Formula	Space group	Case	Method	Remark	me* [m_e]
Cs2PbTe2	Ibam	-2.4% biaxial strain in the (001) plane	DFT-PBEsol	doubtful	1.21
Pd2PtCd2O8	C2/m	-	DFT-r2SCAN	doubtful	1.15
Rb2TiWN4	I-4	+2% biaxial strain in the (001) plane, other dimensions held	DFT-r2SCAN	-	0.54
HfSi2O6	C222	-	mBJ	-	4.98
Cu6SnMoS8	F-43m	-	DFT-HSE06	-	1.97
Rb2PbBr4	C2/m	-	DFT-r2SCAN	doubtful	0.65
2H delafossite AgAlO2	-	+6.75% shear strain between [0001] and [11-20]	PBEsol+D3(BJ)	-	0.49
2H-InAgO2	P63/mmc	-	DFT-PBEsol	doubtful: the gap is so narrow that the bands may be inverted	0.30
PAt3	R-3	+0.75% biaxial strain in the (0001) plane	HSE06+D3(BJ)	doubtful	0.36
SrAu2Se2	C2/c	-	DFT-r2SCAN	-	0.29
ScBiS3	R3c	-2% biaxial strain in the (0001) plane	DFT-PBEsol	-	0.64
MgSiN2	Cm	on the lattice of MgGeN2	vdW-DF-cx	-	0.29